Calculated properties

FeO in C2/c, bands: r2scan by constrained RPA (on r2SCAN's bands without spin) → partially screened Coulomb interaction U of the frontier d bands (cRPA) 5.5 eV, cRPA Hund's coupling J for the frontier d bands 0.58 eV, cRPA U/W ratio of the frontier d bands 1.05
spinel V2AlO4 in Fd-3m, cubic, bands: r2scan by constrained RPA (on r2SCAN's bands without spin) → partially screened Coulomb interaction U of the frontier d bands (cRPA) 5.2 eV, cRPA Hund's coupling J for the frontier d bands 0.50 eV, cRPA U/W ratio of the frontier d bands 1.74